First-principles data

Ba2MgCd3Ge4 (C222) by WC (remark: doubtful) -> density of states within about 0.2 eV of the Fermi level 0.357 states/eV per atom
HfRuIrIn (F-43m) by WC -> density of states within about 0.2 eV of the Fermi level 0.126 states/eV per atom
MgRh5 (P-62m), (0001) in-plane biaxial strain of +1% by r²SCAN -> density of states within about 0.2 eV of the Fermi level 1.153 states/eV per atom, energy relative to the unstrained cell 3.288 meV/atom, mean in-plane stress, positive in tension 3.739 GPa
Ti3Ru4Ir (R-3m) by OFR2 -> density of states within about 0.2 eV of the Fermi level 0.796 states/eV per atom